- Ge2SeTe, sheet, +3% uniaxial strain along a shortest lattice vector, other dimensions held: PBEsol (remark: doubtful) hole effective mass mh* harmonically averaged over directions 0.201 m_0
- triclinic C50H56F4N4O2 (P-1, #2): rMS-RPBEl hole effective mass mh* harmonically averaged over directions 2.582 m_0
- hexagonal sodium scandium sulfide (NaScS2) (P63/mmc, #194): PBEsol hole effective mass mh* harmonically averaged over directions 0.490 m_0
- triclinic C4H8N10O8 (P-1, #2), at a pressure of 3 GPa: LDA hole effective mass mh* harmonically averaged over directions 2.591 m_0